DFT results

According to GGA-PBEsol, Ir substituting for In in chalcopyrite AgInS2 in I-42d (1 in 8) has a ΔE_sub of 2.8 eV. At the BLYP level, substitutional titanium (Ti_Ge) (site 2 of 2) in 4H-Ge (1-in-32 replacement) (remark: doubtful: it includes the strain energy of another functional's geometry) shows a ΔE_sub of 0.8 eV. According to MACE-MPA-0 (machine-learned potential), a copper dopant on a palladium site (Cu_Pd) (site 2 of 4) in tetragonal Pd9AgSn2 in P4/mmm, #123 (1-in-18 replacement) has a ΔE_sub of 0.3 eV. At the GGA-PBEsol level, an aluminum dopant on a germanium site (Al_Ge) (14-fold site) in tetragonal MnRu4Ge3 in I4/mmm, #139 (1-in-12 replacement) shows a ΔE_sub of -1.0 eV. At the r²SCAN level, Pb substituting for Ga (site 3 of 7) in Ga7P2As4Sb in R3m (1 in 21) shows a ΔE_sub of 2.1 eV. According to MACE-MPA-0 (machine-learned potential), a nitrogen dopant on an oxygen site (N_O) (site 1 of 8) in monoclinic Ti2TaNbO8 in Cm, #8 (1-in-32 replacement) has a ΔE_sub of 2.3 eV. At the rMS-RPBEl level, a cadmium dopant on a niobium site (Cd_Nb) (5-fold site) in tetragonal Nb4N3 (1-in-20 replacement) (remark: doubtful: it includes the strain energy of another functional's geometry) shows a ΔE_sub of 3.4 eV. According to HSE, a beryllium dopant on a magnesium site (Be_Mg) (site 3 of 3) in monoclinic Mg5P8 in C2/m, #12 (1-in-20 replacement) (remark: doubtful: it includes the strain energy of another functional's geometry) has a ΔE_sub of 2.0 eV. According to HSE, a tin dopant on an aluminum site (Sn_Al) in orthorhombic Ga3AlN4 in Fmm2, #42 (1-in-4 replacement) has a ΔE_sub of 5.5 eV. According to r²SCAN+D3(BJ), N substituting for S in Cu2GeSSe2 in Cm (1 in 6) has a ΔE_sub of 1.4 eV. At the SevenNet-0 (machine-learned potential) level, a zinc dopant on a silver site (Zn_Ag) (site 4 of 7) in orthorhombic Pd3Ag13 in Amm2, #38 (1-in-26 replacement) shows a ΔE_sub of -0.2 eV. At the HSE level, Pt substituting for Au (3-fold site) in Sr3Au4Al2 in C2/m (1 in 12) shows a ΔE_sub of -0.8 eV. According to PET-OMat-S (machine-learned potential), Ga substituting for Si in KLaSiSe4 in P21 (1 in 4) has a ΔE_sub of 0.6 eV. According to GAM, an arsenic dopant on a bismuth site (As_Bi) in tetragonal Au4InBiSb2 in I4/mmm, #139 (1-in-4 replacement) (remark: doubtful: it includes the strain energy of another functional's geometry) has a ΔE_sub of 0.5 eV. According to GGA-PBEsol, Zn substituting for Ge (site 1 of 2) in HfCo4Ge6 in I-42m (1 in 18) has a ΔE_sub of 0.0 eV. According to optB88-vdW, a calcium dopant on a tantalum site (Ca_Ta) in tetragonal TaMoN in P4/nmm, #129 (1-in-8 replacement) (remark: doubtful: it includes the strain energy of another functional's geometry) has a ΔE_sub of 0.0 eV. At the HSE level, a tellurium dopant on a chlorine site (Te_Cl) (site 2 of 3) in monoclinic Na4AgCl5 in C2/m, #12 (1-in-15 replacement) shows a ΔE_sub of 3.8 eV. At the GGA-PBEsol level, a rhenium dopant on a molybdenum site (Re_Mo) (8-fold site) in hexagonal Mo5Ge3C in P6_3/mcm, #193 (1-in-20 replacement) shows a ΔE_sub of 0.7 eV. According to r²SCAN, La substituting for Nd in NdBi2O4I in P4/mmm (1 in 4) (remark: doubtful: it includes the strain energy of another functional's geometry) has a ΔE_sub of -1.5 eV. At the GGA-PBEsol level, a niobium dopant on a tin site (Nb_Sn) in tetragonal MgGa2SnN4 in I-42m, #121 (1-in-4 replacement) shows a ΔE_sub of -1.4 eV. At the SevenNet-l3i5 (machine-learned potential) level, a cobalt dopant on a nickel site (Co_Ni) (site 1 of 2) in tetragonal Ni3AgAl4 in P4/mmm, #123 (1-in-12 replacement) shows a ΔE_sub of 0.0 eV. At the HSE06+D3(BJ) level, a tellurium dopant on a selenium site (Te_Se) (next to 3 Bi) in trigonal Ba2Bi2Se5 in P-3m1, #164 (1-in-20 replacement) shows a ΔE_sub of 0.2 eV. According to HSE, Zr substituting for Y in Y2IrNi in Fm-3m (1 in 16) (remark: doubtful: it includes the strain energy of another functional's geometry) has a ΔE_sub of -0.1 eV. At the MS0 level, Hg substituting for Ga in BaRh2GaAs in I4mm (1 in 5) (remark: doubtful: it includes the strain energy of another functional's geometry) shows a ΔE_sub of 1.2 eV.